DFT results

monoclinic HfO$_{2}$ (P2$_{1}$/c, monoclinic), C incorporated on the O sublattice complexed with W incorporated on the Hf sublattice (C$_{O}$–W$_{Hf}$), minimum-energy configuration at every charge state by DD-r²SCAN (remark: the supercell may bias an open shell's anisotropy; not checked against measurements) => sensitivity of the defect formation energy to biaxial tensile strain in the (001) plane, charge state -2, electron chemical potential at the VBM -100 meV/%, dE^f/dε under [100] uniaxial tension, charge state -2, E$_{F}$ = E$_{V}$ -135 meV/%
MgO (Fm-3m), vanadium (V, which isn't a vacancy) on Mg's site, in its lowest form at each charge by r2SCAN (remark: the supercell may bias an open shell's anisotropy; not checked against measurements) => (dE_f/dε_∥)_min over orientations, (001) biaxial strain, tension positive, q = +2, E$_{F}$ = E$_{VBM}$ -41 meV/%, (dE_f/dε_∥)_max over orientations, (001) biaxial strain, tension positive, q = +2, E$_{F}$ = E$_{VBM}$ -25 meV/%, lowest slope of formation energy vs. tensile strain among defect orientations, uniaxial stress along [110], charge +2, Fermi level at the valence band maximum -20 meV/%, max. dE_f/dε over orientations (uniaxial stress ∥ [110], tensile ε > 0, q = +2, E$_{F}$ = E$_{VBM}$) -12 meV/%
theta-Al$_{2}$O$_{3}$, N incorporated on the O sublattice complexed with Si incorporated on the Al sublattice (N$_{O}$–Si$_{Al}$), minimum-energy configuration at every charge state by r2SCAN (remark: the supercell may bias an open shell's anisotropy; not checked against measurements) => sensitivity of the defect formation energy to biaxial tensile strain in the (001) plane, charge state +1, electron chemical potential at the VBM -59 meV/%, dE^f/dε under [100] uniaxial tension, charge state +1, E$_{F}$ = E$_{V}$ -28 meV/%
low quartz (SiO$_{2}$), Al incorporated on the Si sublattice complexed with Al incorporated on the Si sublattice (Al$_{Si}$–Al$_{Si}$), minimum-energy configuration at every charge state by HSEsol (remark: the supercell may bias an open shell's anisotropy; not checked against measurements) => sensitivity of the defect formation energy to biaxial tensile strain in the (001) plane, charge state -1, electron chemical potential at the VBM -86 meV/%, lowest slope of formation energy vs. tensile strain among defect orientations, uniaxial stress along [100], charge -1, Fermi level at the valence band maximum -51 meV/%, max. dE_f/dε over orientations (uniaxial stress ∥ [100], tensile ε > 0, q = -1, E$_{F}$ = E$_{VBM}$) -30 meV/%
HfZrO$_{4}$ (Pc, monoclinic), La incorporated on the Zr sublattice complexed with an O vacancy (La$_{Zr}$–V$_{O}$), ordered alloy, lowest-energy configuration for each charge state by DD-r²SCAN (remark: the supercell may bias an open shell's anisotropy; not checked against measurements) => formation energy sensitivity to equibiaxial tensile strain in the (001) plane for the defect with charge 0, ∂E$_{form}$/∂ε -144 meV/%, strain derivative of the defect formation energy under uniaxial tension along [100], charge state 0 -45 meV/%